| formula | symmetry | case | theory | calculated smallest direct gap [eV] | observed |
|---|---|---|---|---|---|
| Al2PAs | R3m | -0.5% biaxial strain in the (0001) plane | GW (G₀W₀@PBE) | 2.948 | - |
| tin dioxide (SnO2) | P6222, #180 | - | PBE0 | 4.358 | SnO2 (P42/mnm): band gap 3.5 eV (n-type electrode) |
| B1 sodium iodide | - | - | PBEsol0 | 5.146 | band gap 5.89 eV |
| InAlO3 | R3c | - | GLLB-SC | 4.624 | - |